Simulation summary

Q: What does r2SCAN+rVV10 give for monoclinic Ag2CdSiSe3S in Cm, no. 8?
A: The magnetic moment per atom is 0.0 μB/atom.

Q: What does DFT (r2SCAN) give for orthorhombic GdCu4Ga in Cmmm, no. 65?
A: The magnetic moment per atom is 0.0 μB/atom.

Q: What does DFT (r2SCAN) give for monoclinic Lu5Re2O12 in C2/m, no. 12?
A: The magnetic moment per atom is 0.0 μB/atom.

Q: What does DFT (r2SCAN) give for cubic Nd2Ga7 in Fm-3m, no. 225 (remark: 4f moments left out)?
A: The magnetic moment per atom is 0.0 μB/atom.

Task: estimate the DFT (r2SCAN) result for rhombohedral Mn2Pd4AlSn in R-3m, no. 166.
Answer: magnetic moment per atom 1.1 μB/atom

Task: estimate the DFT (r2SCAN) result for monoclinic ZnTiNb2O8 in C2/c, no. 15.
Answer: magnetic moment per atom 0.0 μB/atom

Task: estimate the r2SCANh result for double perovskite Ca2ScNbO6.
Answer: magnetic moment per atom 0.0 μB/atom

Task: estimate the DFT (r2SCAN) result for tetragonal Cu6ZnFe2Ge3S12 in I-4, no. 82.
Answer: magnetic moment per atom 0.0 μB/atom

Q: What does r2SCAN+rVV10 give for Li3Ag2 in Cmcm?
A: The magnetic moment per atom is 0.0 μB/atom.

Task: estimate the DFT (r2SCAN) result for Cr2Mn3Ga in P4/mmm.
Answer: magnetic moment per atom 0.8 μB/atom

Task: estimate the DFT (r2SCAN) result for ZrMoSi in Pnma.
Answer: magnetic moment per atom 0.0 μB/atom

Task: estimate the DFT (r2SCAN) result for rhombohedral Fe5Co4Ge in R-3m, no. 166.
Answer: magnetic moment per atom 2.0 μB/atom

Task: estimate the DFT (r2SCAN) result for La5Bi2O12 in C2/m.
Answer: magnetic moment per atom 0.0 μB/atom

Task: estimate the hybrid DFT (HSE06) result for chalcopyrite ZnGeP2.
Answer: magnetic moment per atom 0.0 μB/atom

Q: What does DFT (r2SCAN) give for BaCeN2 in P63/mmc?
A: The magnetic moment per atom is 0.0 μB/atom.

Q: What does HSE06+D3 give for rhombohedral ordered Cd0.8Zn0.2S in R3m, no. 160?
A: The magnetic moment per atom is 0.0 μB/atom.